Calculated properties

Compound & Space group & Theory & Formation energy per atom [eV atom⁻¹] \\
\hline
ZnIn$_{4}$P$_{4}$S & R3m, No. 160 & MACE-MPA-0 (machine-learned potential) & -0.32 \\
Pb$_{3}$HgSTe$_{3}$ & Pm, No. 6 & DFT-PBEsol & -0.24 \\